Calculations on TiCo7 (P-6m2) (+0.75% biaxial strain in the (0001) plane) with DFT (PBEsol) (remark: doubtful) yield a DOS within ~0.2 eV of E<sub>F</sub> of 1.090 states/eV per atom, an electron spin polarization in an energy window around E<sub>F</sub> of -55.66 %, a highest spin magnetic moment among all atomic sites of 1.497 μB, an E(ε) − E(0) of 1.669 meV atom⁻¹ and a half-trace of the in-plane stress tensor (compression negative) of 3.248 GPa. Calculations on TiW<sub>4</sub> (No. 87) with r²SCAN+D3(BJ)-ATM+SOC yield a DOS within ~0.2 eV of E<sub>F</sub> of 0.571 states/eV per atom. Calculations on NbPt<sub>2</sub>S<sub>4</sub>Se<sub>2</sub> (No. 12) (at a pressure of 3 GPa) with rev-vdW-DF2 yield a DOS within ~0.2 eV of E<sub>F</sub> of 0.508 states/eV per atom. Calculations on Ti4RuRh (P4/mmm) with DFT (LDA) yield a DOS within ~0.2 eV of E<sub>F</sub> of 0.783 states/eV per atom.